DFT results

Within r2SCAN+rVV10, PdB2S4O16 (space group P-1) is found to have a bulk over shear modulus of 1.69, a longitudinal sound speed of 4.13 km/s, a transverse sound speed of 2.38 km/s, a mean sound speed of 2.64 km/s, a Debye temperature of 342 K and a minimum lattice thermal conductivity of 0.93 W/(m K).
Within DFT (r2SCAN), LaMgAu4Al2 (space group R-3m) (remark: metallic, and in good metals electrons carry most of the heat) is found to have a bulk over shear modulus of 2.69, a longitudinal sound speed of 3.73 km/s, a transverse sound speed of 1.86 km/s, a mean sound speed of 2.08 km/s, a Debye temperature of 230 K and a minimum lattice thermal conductivity of 0.57 W/(m K).
ZrCu2Ge2 (space group I4/mmm) was studied in DFT (r2SCAN) (remark: metallic, and in good metals electrons carry most of the heat), where its bulk over shear modulus equals 3.35, its longitudinal sound speed equals 4.90 km/s, its transverse sound speed equals 2.26 km/s, its mean sound speed equals 2.55 km/s, its Debye temperature equals 305 K and its minimum lattice thermal conductivity equals 0.85 W/(m K).
La2Pd3ZnGa4 (space group P-4m2) was studied in DFT (r2SCAN) (remark: metallic, and in good metals electrons carry most of the heat), where its bulk over shear modulus equals 5.04, its longitudinal sound speed equals 4.00 km/s, its transverse sound speed equals 1.58 km/s, its mean sound speed equals 1.80 km/s, its Debye temperature equals 198 K and its minimum lattice thermal conductivity equals 0.55 W/(m K).